Calculated properties

## Ge2SiC in R-3m, at 0.5 GPa
GFN1-xTB (tight binding) results
density of states within about 0.2 eV of the Fermi level: 0.511 states/eV per atom

## CoLaGe3 in I4mm
MS-B86bl results
density of states within about 0.2 eV of the Fermi level: 0.364 states/eV per atom

## Co3Ni in P63/mmc, -2.4% uniaxial strain along [1-100]
DFT (PBEsol) results
density of states within about 0.2 eV of the Fermi level: 0.674 states/eV per atom
spin polarisation near the Fermi level: -54.55 %
largest spin moment on one atom: 1.621 μB
energy relative to the unstrained cell: 6.345 meV/atom
uniaxial stress, positive in tension: -8.334 GPa

## AlRhU in P-62m, +1.5% uniaxial strain along [0001]
DFT (r2SCAN) results
density of states within about 0.2 eV of the Fermi level: 0.920 states/eV per atom
spin polarisation near the Fermi level: 41.48 %
largest spin moment on one atom: 2.170 μB
experimental value: unstrained AlRhU (ZrNiAl type, P-62m): ordered moment 0.94 μB (for U, polarized neutron diffraction)

## Re3Ta4 in I4/mmm
MS-B86bl results
density of states within about 0.2 eV of the Fermi level: 0.207 states/eV per atom

## Pt2Fe5 in C2/m, on the lattice of Fe5Co2
DFT (PBEsol) results
density of states within about 0.2 eV of the Fermi level: 1.138 states/eV per atom
spin polarisation near the Fermi level: 2.18 %
largest spin moment on one atom: 2.337 μB

## Ta5Nb in P-3m1
hybrid DFT (HSE06) results
remark: doubtful
density of states within about 0.2 eV of the Fermi level: 1.060 states/eV per atom

## Cu2AuGeTe4 in I-42m, +3% biaxial strain in the (001) plane
DFT (r2SCAN) results
density of states within about 0.2 eV of the Fermi level: 0.505 states/eV per atom
energy relative to the unstrained cell: 7.989 meV/atom
mean in-plane stress, positive in tension: 1.542 GPa

## ZrRu5Si4 in P4/mmm
HISS results
density of states within about 0.2 eV of the Fermi level: 0.249 states/eV per atom

## Ca2RuTaO6 in C2/m
DFT (PBEsol) results
density of states within about 0.2 eV of the Fermi level: 0.413 states/eV per atom
spin polarisation near the Fermi level: -93.51 %
largest spin moment on one atom: 0.750 μB

## Pd7Co2 in P-31m
DFT (PBEsol) results
density of states within about 0.2 eV of the Fermi level: 1.177 states/eV per atom
spin polarisation near the Fermi level: -61.66 %
largest spin moment on one atom: 2.074 μB
magnetocrystalline anisotropy (positive for an easy axis): 0.116 meV/atom
magnetocrystalline anisotropy per volume (positive for an easy axis): 1.345 MJ/m³
orbital moment of the most magnetic element: 0.106 μB

## MnFe3PtNi3 in Imm2, -1% biaxial strain in the (001) plane
DFT (PBEsol) results
density of states within about 0.2 eV of the Fermi level: 1.001 states/eV per atom
spin polarisation near the Fermi level: 13.88 %
largest spin moment on one atom: 2.587 μB
energy relative to the unstrained cell: 2.049 meV/atom
mean in-plane stress, positive in tension: -2.863 GPa

## La4AgAuGa4 in Cm
DFT (PBEsol) results
density of states within about 0.2 eV of the Fermi level: 0.826 states/eV per atom

## ZrSeTe in P3m1, -1.2% biaxial strain in the (0001) plane
optB88-vdW results
density of states within about 0.2 eV of the Fermi level: 0.241 states/eV per atom

## In3GaN2Sb2 in Pm, +1.2% uniaxial strain along [001]
DFT (r2SCAN) results
remark: doubtful: the average over energy may be far from the value at the Fermi level itself, and can even change the other way
density of states within about 0.2 eV of the Fermi level: 0.298 states/eV per atom

## NbTi2S3Te3 in P3m1
rev-vdW-DF2 results
remark: doubtful
density of states within about 0.2 eV of the Fermi level: 0.682 states/eV per atom

## Al2CuPtTi2 in P-6m2, -2.4% uniaxial strain along [1-100], other dimensions held
DFT (PBEsol) results
density of states within about 0.2 eV of the Fermi level: 0.838 states/eV per atom
energy relative to the unstrained cell: 7.864 meV/atom
uniaxial stress, positive in tension: -7.330 GPa

## SnNi6Ca2C in R-3m, -2.4% biaxial strain in the (0001) plane
DFT (r2SCAN) results
remark: doubtful: the average over energy may be far from the value at the Fermi level itself, and can even change the other way
density of states within about 0.2 eV of the Fermi level: 0.478 states/eV per atom

## Heusler AlPd2Ti
hybrid DFT (HSE06) results
density of states within about 0.2 eV of the Fermi level: 0.659 states/eV per atom
mean Fermi velocity: 3.963 10⁵ m/s

## GeBi2Se2Te2 in R-3m
LAK results
remark: doubtful: the average over energy may be far from the value at the Fermi level itself, and can even change the other way
density of states within about 0.2 eV of the Fermi level: 0.398 states/eV per atom

## Pd5Ag3 in C2/m, C2/m order with 46% unlike pairs
DFT (r2SCAN) results
density of states within about 0.2 eV of the Fermi level: 0.782 states/eV per atom
energy relative to the Imm2 order: -7.716 meV/atom

## SnPo in F-43m
DFT (r2SCAN) results
density of states within about 0.2 eV of the Fermi level: 0.274 states/eV per atom
mean Fermi velocity: 4.056 10⁵ m/s
elastic constant C11: 22.54 GPa
elastic constant C12: 25.36 GPa
elastic constant C44: -11.21 GPa

## PbCu2RhSc4 in R-3m, on the lattice of Sc4RhCu2Ga
DFT (PBEsol) results
density of states within about 0.2 eV of the Fermi level: 0.777 states/eV per atom

## Ru2Ta in P6422
rVV10 results
density of states within about 0.2 eV of the Fermi level: 1.234 states/eV per atom

## TaFeTe3 in P21/m, spins alternating (010) planes
rev-vdW-DF2 results
density of states within about 0.2 eV of the Fermi level: 0.593 states/eV per atom
largest spin moment on one atom: 1.922 μB
energy relative to the ferromagnetic start: 47.20 meV per Fe atom

## GaLuY6O in F-43m
DFT (PBEsol) results
density of states within about 0.2 eV of the Fermi level: 0.915 states/eV per atom

## CoRuLaSi2 in I-4m2
DFT (r2SCAN) results
density of states within about 0.2 eV of the Fermi level: 0.506 states/eV per atom

## Ni2Pt3Fe2 in Cm, -3% biaxial strain in the (010) plane, other dimensions held
rMS-RPBEl results
density of states within about 0.2 eV of the Fermi level: 0.835 states/eV per atom
spin polarisation near the Fermi level: -42.78 %
largest spin moment on one atom: 2.962 μB

## SnNiCu2 in P4/mmm, -1.5% uniaxial strain along [110]
WC results
density of states within about 0.2 eV of the Fermi level: 0.430 states/eV per atom
mean Fermi velocity: 7.204 10⁵ m/s
energy relative to the unstrained cell: 1.706 meV/atom
uniaxial stress, positive in tension: -2.879 GPa

## D019 Ti3In in P63/mmc, +1% biaxial strain in the (0001) plane, other dimensions held
SOGGA11 results
density of states within about 0.2 eV of the Fermi level: 1.084 states/eV per atom
energy relative to the unstrained cell: 1.594 meV/atom
mean in-plane stress, positive in tension: 2.189 GPa

## FeMn2As in F-43m, -1% uniaxial strain along [111]
DFT (r2SCAN) results
remark: doubtful
density of states within about 0.2 eV of the Fermi level: 0.434 states/eV per atom
mean Fermi velocity: 2.712 10⁵ m/s
spin polarisation near the Fermi level: 98.28 %
largest spin moment on one atom: 2.998 μB

## InTe in Fm-3m
hybrid DFT (HSE06) results
density of states within about 0.2 eV of the Fermi level: 0.431 states/eV per atom
mean Fermi velocity: 10.63 10⁵ m/s